Simulation summary

Compound, Space group, System, Method, Remark, Result
Nb2CuCS2, "P3m1, #156", -, r²SCAN, -, net magnetization 0.00 Bohr magnetons per atom
monocalcium aluminate-II, -, -, HSE, -, computed direct band gap 6.35 eV
In8Ni7Nd4, "Cmmm, #65", -, r²SCAN, -, bulk modulus K 92 GPa
MnP-type nickel monosilicide, -, (011) facet, r²SCAN, "on (011), with the saddle 0.13 eV below the gas", dissociative adsorption barrier of gas-phase H2O (r2SCAN) 0.00 eV